Simulation summary

## zincite (zinc oxide), Al–Cu complex (Al_Zn–Cu_Zn), charge 0, atom: Al with 4 O at 1.75 to 1.80 Å, part of the defect
PBEsol ΔSCF on r2SCAN geometries results
remark: such values missed their lab check, which had only other elements
Al 2p core-level binding energy shift relative to substitutional Al on the Zn site in charge state +1: -0.58 eV

## HfF4(100) with one added HfF4 unit, reaction Hf(OCH3)2* + 2 F* → HfF2(OCH3)2(g) at the added Hf atom (originally bonded to 6 F), 1.52 nm² cell
rev-vdW-DF2//r2SCAN+rVV10 results
remark: not checked against measurements
ΔE_des of the etch product: 1.91 eV

## Si(111), with one OH on each top Si atom, ordered monolayer of the aminosilane C10H17NSi (O-H* + R-SiMe2(NMe2) → O-SiMe2R* + HNMe2, R = phenyl), areal density 2.61 nm⁻², 2-molecule supercell
r2SCAN+rVV10 on rev-vdW-DF2 geometries results
remark: not checked against measurements
grafting energy per molecule from the vapour onto the ungrafted surface (favourable when negative): -0.97 eV

## wz-Al0.67Sc0.33N:Zn,Ti with 2.08% Zn and 2.08% Ti as percentages of all cation sites, fully relaxed, one Al30Sc16TiZnN48 SQS, uniform switching through the layered hexagonal (P6_3/mmc) structure
DFT (PBEsol) results
remark: not checked against measurements
switching barrier Eb: 44.5 meV per formula unit
reaction energy of polarization switching, E_final − E_initial, without dopant rearrangement: 7.3 meV per formula unit
½ΔP on switching, c-axis component: 106.5 μC/cm²